Computed values

* gas-phase dissociative electron attachment e⁻ + HfCp2Me → HfCpMe + Cp⁻: B2GP-PLYP-D3(BJ)//ωB97X-D3(BJ) (remark: not checked against measurements) thermochemical onset at 0 K 3.06 eV
* Cr interstitial within a freestanding 2H-MoS2 monolayer: r²SCAN+rVV10 with spin–orbit coupling (remark: the same atoms are lower as another defect; such values missed their lab check) (+1/0) charge transition level above the VBM 0.23 eV, (+1/0) charge transition level below the CBM 1.50 eV, (+1/0) transition level referenced to vacuum -5.89 eV, (0/-1) charge transition level above the VBM 1.61 eV, (0/-1) charge transition level below the CBM 0.12 eV, (0/-1) transition level referenced to vacuum -4.51 eV
* monoclinic gallium sesquioxide, Si(Ga)-Vac(Ga) pair, energetically preferred configuration in each charge state: HSE06 (remark: not checked against measurements) change in defect formation energy at -1.5% volumetric strain under hydrostatic deformation, charge state -2, Fermi level at the VBM -85 meV, change in defect formation energy at +1.5% volumetric strain under hydrostatic deformation, charge state -2, Fermi level at the VBM 66 meV, E_form(ε_biax = -2%) − E_form(ε_biax = 0), (001) plane, q = -2, EF = EV -459 meV, E_form(ε_biax = +2%) − E_form(ε_biax = 0), (001) plane, q = -2, EF = EV 98 meV, formation energy relative to the unstrained crystal at -1% strain under [100] uniaxial stress, charge -2, Fermi energy at the valence band edge 83 meV, formation energy relative to the unstrained crystal at +1% strain under [100] uniaxial stress, charge -2, Fermi energy at the valence band edge -99 meV
* the aqueous cleavage of the Si-O bond of SiH(SiH3)2-OH (a cluster model of silicon) by F⁻, 3 further explicit waters, etchant at 1 mol/L, associative path: ωB97M-V/SMD//B3LYP-D4 (remark: this method missed its lab check) gas-phase electronic term ΔE‡_gas of the Gibbs energy of activation at 25 °C -22.7 kJ/mol, implicit solvation term in ΔG‡ (25 °C) 47.7 kJ/mol, ΔZPVE term in ΔG‡ (25 °C) -0.1 kJ/mol, thermal enthalpy correction to ΔG‡ (excluding ZPE) at 25 °C -4.1 kJ/mol, activation entropy term −TΔS‡ at 25 °C 62.7 kJ/mol
* amorphous InGaZnO4, In atom (bonded to 6 O; 2.59 Å from the defect) at interstitial H (charge +1; as a hydroxyl; nearest metals Zn at 2.2 Å, In at 2.6 Å, Ga at 2.7 Å, In at 2.8 Å and Ga at 2.9 Å): r2SCAN (remark: such values missed their lab check, which had only other elements; a learned potential made the glass) indium-115 quadrupolar coupling C_Q -248 MHz, quadrupolar asymmetry parameter ηQ 0.48
* CH3CHCH* → CH3CCH* + H* step on the Si-terminated IrSi(011) slab (axes b < a < c): harmonic transition-state theory on RPBE//rev-vdW-DF2 base-10 logarithm of the forward reaction rate constant in s⁻¹ at 200 °C 3.2, base-10 logarithm of the forward reaction rate constant in s⁻¹ at 300 °C 5.0, base-10 logarithm of the forward reaction rate constant in s⁻¹ at 400 °C 6.2, log10 of the site-normalized backward rate constant in s⁻¹ at unit coverages, 300 °C 5.8
* chlorinated m-HfO2(-111) with 9.2 Cl/nm², reaction Hf* + 4 Cl* + 4 HCOOH(g) → Hf vacancy + Hf(HCOO)4(g) + 4 HCl(g) at a top Hf atom (originally bonded to 4 O and 3 Cl), 1.31 nm² slab cell: ωB97M-V//r²SCAN+rVV10 (remark: r2SCAN+rVV10 missed its lab check on which materials etch; includes the strain of a crowded layer; may include a rearrangement of the surface) overall reaction energy per atom removed 1.50 eV
* loss of one H atom from adsorbed CH2CHCHC to the surface, forming CHCHCHC* and H*, on Si-terminated WSi2(112) in the tetragonal phase: harmonic transition-state theory on rev-vdW-DF2 (remark: this method missed its lab check on barriers; the surface itself rearranges) base-10 logarithm of the forward reaction rate constant in s⁻¹ at 200 °C -0.7, base-10 logarithm of the forward reaction rate constant in s⁻¹ at 300 °C 1.7, base-10 logarithm of the forward reaction rate constant in s⁻¹ at 400 °C 3.4